First-principles data

ordered Hf<sub>0.5</sub>Zr<sub>0.5</sub>O<sub>2</sub> (space group Cmmm), interstitial Al atom (Al<sub>i</sub>) / DD-RSH-CAM (remark: this charge state isn't settled) / d<sub>NN</sub>(Al–O) at q = +3 1.78 Å / d<sub>NN</sub>(Al–O) at q = +2 1.78 Å / d<sub>NN</sub>(Al–O) at q = 0 1.77 Å
[In(C<sub>7</sub>H<sub>3</sub>NO<sub>4</sub>)(H<sub>2</sub>O)<sub>4</sub>]+ in aqueous media, pentagonal bipyramidal, singlet, ligand bound by 2 carboxyl O and 1 ring N; ligand, in any protonation state: dipicolinate / ωB97M-V/SMD//B3LYP-D4 with no outer waters / In charge in Knizia's intrinsic atomic orbital scheme 1.61 e / intrinsic atomic orbital charge on the dipicolinate ligand -1.30 e / mean IAO partial charge on the H₂O ligands 0.17 e / maximum hydrogen IAO charge 0.443 e
gas-phase dissociation SrMe → Sr + CH3 / CCSD(T)//ωB97X-D3(BJ) (remark: not checked against measurements) / BDE at 0 K 1.33 eV
amorphous Al2O3 with 7.2 OH per nm², WF6 adsorbed, 1.11 nm² cell / transition-state theory on r2SCAN+rVV10 (remark: not checked against measurements; includes a surface proton's move; one patch of a glass that a learned potential made; the slab has a lower form) / Arrhenius activation energy E<sub>a</sub>,des for desorption of the intact molecule, T = 250 °C 1.83 eV / log10 of the pre-exponential factor for molecular desorption in s⁻¹ at 250 °C 18.6 / log10(k<sub>des</sub>/s⁻¹) for molecular desorption at 150 °C -3.2 / log10(k<sub>des</sub>/s⁻¹) for molecular desorption at 250 °C 0.9 / log10(k<sub>des</sub>/s⁻¹) for molecular desorption at 350 °C 3.8 / log10(k<sub>des</sub>/s⁻¹) for molecular desorption at 450 °C 5.8